Simulation summary

Hg₂Zn₃Se₄Te in R3m, No. 160, P = 2 GPa by SevenNet-l3i5 (machine-learned potential) → average volume per atom 26.6 A^3/atom
PdCoIn₄ in P4/mmm, No. 123 by PBEsol → elastic constant C33 140.8 GPa, elastic constant C44 31.94 GPa, Poisson's ratio (Voigt–Reuss–Hill average) 0.345, v_L (polycrystal) 4.055 km s⁻¹, aggregate shear-wave velocity V_S 1.972 km s⁻¹, Debye temperature from elastic wave velocities 242.4 K